* alpha-cristobalite silica, neutral O self-interstitial, 24-site supercell: PBEsol maximum displacement of a host atom from its unrelaxed position 0.855 angstrom
* B1 strontium oxide, neutral Sr self-interstitial, 32-site supercell: r²SCAN maximum displacement of a host atom from its unrelaxed position 0.500 angstrom
* PtSeS (P3m1), neutral O interstitial, 36-atom cell: r2SCAN+D3(BJ) maximum displacement of a host atom from its unrelaxed position 0.295 angstrom
* W2MoS5Te (Cm), neutral S interstitial, 27-atom cell: r2SCAN+D3(BJ) maximum displacement of a host atom from its unrelaxed position 1.549 angstrom
* Si$_7$C$_5$Ge$_2$ (P1, triclinic), neutral vacant Si site (site 7 of 7), 28-site supercell: PBE maximum displacement of a host atom from its unrelaxed position 0.419 angstrom
* Mg$_4$GeSiO$_8$ (P3m1, trigonal), neutral vacant O site (site 4 of 4), 28-site supercell: PBEsol maximum displacement of a host atom from its unrelaxed position 0.269 angstrom
* Si$_5$C$_4$Ge (Cm, monoclinic), neutral interstitial Cu, 30-site supercell: r²SCAN maximum displacement of a host atom from its unrelaxed position 0.460 angstrom
* GeSi3O8 (C2), neutral Si interstitial, 24-atom cell: PBEsol maximum displacement of a host atom from its unrelaxed position 1.899 angstrom
* In$_2$CS (R3m, rhombohedral), neutral interstitial O, 28-site supercell: PBEsol maximum displacement of a host atom from its unrelaxed position 0.899 angstrom
* NaLiAl$_2$Se$_4$ (sodium lithium aluminum selenide) (C222$_1$, orthorhombic), neutral interstitial F, 32-site supercell: PBEsol maximum displacement of a host atom from its unrelaxed position 0.967 angstrom
* Cd4Zn2S3Se3 (P3m1), neutral Zn interstitial, 36-atom cell: PBE maximum displacement of a host atom from its unrelaxed position 0.106 angstrom
* L12 scandium trialuminide (Pm$\bar{3}$m, cubic), neutral interstitial N, 32-site supercell: r²SCAN maximum displacement of a host atom from its unrelaxed position 0.122 angstrom
* NbP (P-6m2), neutral O interstitial, 36-atom cell: PBEsol maximum displacement of a host atom from its unrelaxed position 0.105 angstrom
* HfTiO4 (P-421m), neutral Li interstitial, 24-atom cell: PBE maximum displacement of a host atom from its unrelaxed position 0.129 angstrom
* In$_2$GaN$_3$ (indium gallium nitride) (P3m1, trigonal), neutral interstitial H, 36-site supercell: PBEsol maximum displacement of a host atom from its unrelaxed position 0.547 angstrom